| compound | space group | system | functional | result |
|---|---|---|---|---|
| RbK2LaCl6 | R3 | +1.5% uniaxial strain along [0001] | DFT-PBEsol | static permittivity 6 |
| SrMg2N2 | P-3m1 | +0.75% uniaxial strain along [1-100] | hybrid DFT (HSE06) | calculated smallest direct gap 2.853 eV |